DFT results

## Sc4Bi3Se in Pm-3m, Immm order with 50% unlike pairs
SevenNet-0 (machine-learned potential) results
bulk modulus: 65 GPa

## Ga4ZnAu3Sr2 in P-4m2, tetragonal
PET-OMat-S (machine-learned potential) results
bulk modulus: 58 GPa

## HgSrKSb in P-43m, cubic
PET-OMat-S+D3(BJ) (machine-learned potential) results
bulk modulus: 25 GPa

## Hg3STe2 in Imm2, orthorhombic, same cell size and shape as Cd3STe2
PET-OMAD-S (machine-learned potential) results
bulk modulus: 48 GPa